Calculated properties

WMo3S2Se6 (Pm), neutral Mo vacancy (site 3 of 3), 24-atom cell, from the pure elements
functional: rVV10
remark: doubtful: the cell, or its vacuum, may be too small for this result
ΔE_f: 4.77 eV

Zr12In3Ga (P4/mmm), neutral In vacancy (site 1 of 2), 32-atom cell, from the pure elements
functional: HSE06
remark: doubtful: it includes the strain energy of another functional's geometry
ΔE_f: 4.08 eV

TiMn4Te4 (I4/m)
functional: PBEsol
remark: doubtful
magnetic moment: 1.06 μB/atom

tetragonal Zr5RuFe4 (P4/mmm, No. 123), (110) surface plane, 4.5 Å slab
functional: HSE06
electron work function: 3.82 eV

orthorhombic Pd3Cu2Au3 (Amm2, No. 38)
functional: HSEsol
calculated band-gap energy: 0.00 eV

orthorhombic Ca2Y4Au4ZnAgIn6 (Imm2, No. 44)
functional: r2SCAN+SOC
calculated band-gap energy: 0.00 eV

Hf5NbPd4Al6 (Amm2)
functional: PET-OMAD-S (machine-learned potential)
maximum phonon frequency at Γ (simulation cell): 312.1 cm-1

tetragonal Ta3VW2 (P4/mmm, No. 123), (110) surface plane, 9.0 Å slab
functional: PET-OMat-S (machine-learned potential)
γ_surf: 2.55 J/m^2

ScVO3 (Pnma), (001) surface, 10.0 Å film
functional: r2SCAN+rVV10
remark: doubtful
electron work function: 3.63 eV

orthorhombic IrAl3 (Cmcm, No. 63)
functional: r²SCAN
V/N: 14.9 Å3/atom

tetragonal YPt2Pd (P4/mmm, No. 123), neutral Pd self-interstitial, 32-atom supercell, elemental reference states
functional: HSE06
remark: doubtful: it includes the strain energy of another functional's geometry
ΔE_f: 2.04 eV

cubic Sr2HfAlO6 (Fm-3m, No. 225), Ca incorporated on the Sr sublattice, 1/8 substitution
functional: r2SCAN+D3(BJ)
energy of substitution: 0.43 eV

monoclinic WMoS3Te (Pm, No. 6), 2D form, 1 ML
functional: r2SCAN+rVV10
calculated band-gap energy: 1.60 eV

monoclinic InAl2Se3 (C2/m, No. 12)
functional: HSE06+D3
average bond length from Al to its 4 closest atoms: 2.487 Å

tetragonal Hf2Ge (I4/mcm, No. 140), (101) surface plane, 8.2 Å slab
functional: HSE06
remark: doubtful: it includes the strain energy of another functional's geometry
γ_surf: 2.18 J/m^2

rhombohedral Hg3ZnSe2Te2 (R3m, No. 160), (11-20) surface plane, 4.4 Å slab
functional: GAM
E_vac − E_CBM: 3.77 eV

monoclinic In2Ga2Se3Te (Pm, No. 6), 2D form, 1 ML
functional: r2SCAN+D3(BJ)-ATM
formation enthalpy: -0.55 eV atom⁻¹

monoclinic Ca3PdZn8 (C2/m, No. 12), (100) surface plane, 13.1 Å slab
functional: HSE06
calculated band-gap energy: 0.00 eV

monoclinic Cs4Fe2O5 (C2/c, No. 15), Zn incorporated on the Fe sublattice, 1/8 substitution
functional: r²SCAN
remark: not the ground state
unit cell dimension a: 7.428 Å
lattice parameter b: 18.15 Å
lattice parameter c: 7.719 Å
average distance from the dopant site to its 4 nearest neighbors: 2.002 Å
volumetric strain based on volume per atom: -0.321 %

MgPt5Pd2 (I4/mmm)
functional: HSE12
calculated band-gap energy: 0.00 eV

monoclinic Pd3AuTe8 (C2/m, No. 12)
functional: HSE06
electronic density of states near the Fermi level (within about 0.4 eV): 0.422 states/eV per atom

cubic K2MnH6 (Fm-3m, No. 225)
functional: PBEsol
arithmetic mean of the Voigt and Reuss shear moduli: 8.84 GPa
aggregate Young's modulus Y (VRH): 22.35 GPa
elastic tensor component C11: 27.56 GPa
elastic tensor component C12: 9.90 GPa
elastic tensor component C44: 8.85 GPa
largest on-site spin moment: 2.485 μ_B

GaAl2C (P63/mmc), (10-10) surface, 13.2 Å film
functional: r²SCAN
γ_surf: 1.37 J/m^2

monoclinic AlB6N7 (C2, No. 5), In incorporated on the B sublattice (site 3 of 3), 1/24 substitution
functional: r2SCAN+SOC
remark: doubtful: it includes the strain energy of another functional's geometry
energy of substitution: 7.21 eV